DFT results

DFT-PBEsol predicts that NaCl-type CaSe has a lattice thermal conductivity at 300 K, averaged over x, y and z of 15.15 W/m-K and a mean κ_lat of the monoisotopic crystal at T = 300 K of 16.48 W/m-K.
DFT-PBEsol predicts that cubic perovskite CsCaBr3 [Pm-3m] has a me* of 0.33 m_0.